Calculated properties

MACE-MPA-0 (machine-learned potential) run on rhombohedral HfAl₂MgO₆ [R3, No. 146] finished: bulk modulus B_0 = 168 GPa
PET-OMAD-S (machine-learned potential) run on HfNb2Al [P4/mmm] finished: bulk modulus B_0 = 124 GPa
GGA-PBEsol run on CaTiZnGa [F-43m] finished: bulk modulus B_0 = 69 GPa
MACE-MPA-0 (machine-learned potential) run on orthorhombic OsV₅ [Cmmm, No. 65] finished: bulk modulus B_0 = 251 GPa
SevenNet-0 (machine-learned potential) run on tetragonal GaAlMn₂LaB [P4mm, No. 99] finished: bulk modulus B_0 = 121 GPa
optPBE-vdW run on AuSeCl [P-1] finished: bulk modulus B_0 = 18 GPa
SevenNet-0 (machine-learned potential) run on tetragonal PtAu₂Sc₃ [P4/mmm, No. 123] finished: bulk modulus B_0 = 107 GPa
GGA-PBEsol run on orthorhombic InAlCdO₄ [Imma, No. 74] finished: bulk modulus B_0 = 156 GPa